| Compound | Case | Functional | Remark | Result |
|---|---|---|---|---|
| aluminum nitride | V_Al–Hf_Al complex, charge -1, spin 1/2, about C1 symmetry, nucleus: Al with 4 N at 1.88 to 1.90 Å, 4.6 Å from the atom with the most spin | hybrid DFT (HSE06) | the isotropic part lacks core polarization | smallest-magnitude principal value of the ²⁷Al hyperfine tensor 4.36 MHz; ²⁷Al principal hyperfine constant Aii (middle in magnitude) 4.39 MHz; largest-magnitude principal component of A(²⁷Al) 7.64 MHz |
| MoI4* → MoI3* + I* on Cl-precovered, Si-terminated tetragonal MoSi2(112) (8.1 Cl/nm²) | 1.24 nm² cell | harmonic transition-state theory on rev-vdW-DF2 | this method missed its lab check on clean surfaces' barriers; the layer has a lower arrangement that the search missed; the surface itself rearranges; the layer rearranges into a higher form than its reference, and a lower one may exist; may include a further rebuilding of the surface; no saddle, and the path may rise further; may be too fast, as any rise to the separated fragments isn't counted | log10 of the unblocked reaction probability per gas-surface encounter at 300 °C (no blocking by the layer) -17.7 |
| a-InGaZnO (In:Ga:Zn = 1:3:2) | O atom (bonded to 2 In and 2 Zn; 3.42 Å from the defect) at interstitial H (charge -1; as H on metal; nearest metals In at 1.8 Å, In at 2.3 Å, Ga at 2.4 Å, Ga at 2.7 Å and Ga at 3.1 Å) | DFT (r2SCAN) | such values missed their lab check; a learned potential made the glass; usually not the lowest form at this charge; includes a lasting rearrangement of the glass | NQCC C_Q for ¹⁷O 1.45 MHz; EFG tensor asymmetry 0.89 |
| a-InZnO (In:Zn = 5:1) | O atom (neighbours Zn at 2.04 Å (which has 4 O), In at 2.07 Å (5 O), In at 2.16 Å (6 O), In at 2.52 Å (6 O); 2.38 Å from the defect) at an O vacancy (charge +2; the missing O was bonded to 4 In; nearest metals In at 2.4 Å, In at 2.4 Å, In at 2.5 Å, In at 2.6 Å and Zn at 3.7 Å) | HSE06 ΔSCF on r2SCAN geometries | not checked against measurements; a learned potential made the glass; without the cell's charged background, about 0.2 eV higher per unit of positive charge | O 1s chemical shift in binding energy, referenced to the average of all O sites in the defect-free film 0.05 eV |